Computed values

Formula  Case  Theory  Remark  Result
SiHCl$_{3}$* → SiCl$_{3}$* + H* on Co/Si-terminated CoSi(100) with 2.6 acac per nm²  1.56 nm² cell, acac: acetylacetonate  harmonic transition-state theory on r2SCAN+rVV10//rev-vdW-DF2  the same calculation in rev-vdW-DF2 missed its lab check on clean surfaces' barriers; a lower path may have been missed; DFT didn't follow the whole path; the slab's lower magnetic state isn't used; may be too fast, as any rise to the separated fragments isn't counted  log10(k$_{1}$/s⁻¹), forward step, T = 200 °C 0.9; log10(k$_{1}$/s⁻¹), forward step, T = 300 °C 2.7; log10(k$_{1}$/s⁻¹), forward step, T = 400 °C 4.0; log10 of the reactive sticking coefficient at 300 °C, neglecting site blocking by the layer -8.9
H$_{3}$PO$_{4}$-mediated Si–N bond breaking with H$_{3}$O⁺ participation in the Si(NHSiH$_{3}$)$_{2}$(NH$_{2}$)-NHSiH$_{3}$ cluster model of SiN_x in aqueous media  associative mechanism, 3 additional explicit waters, preformed etchant complex at 1 mol/L  ωB97M-V/C-PCM//B3LYP-D4  this method missed its lab check; ωB97M-V's Si-N barriers are far below those from measured etch rates  Δ‡G at 25 °C (greatest increase from the reactants or any preceding local minimum) 57.2 kJ mol⁻¹; common logarithm of the transition-state theory (TST) rate per bond per second with 1 molar pre-associated etchant at 25 °C 2.8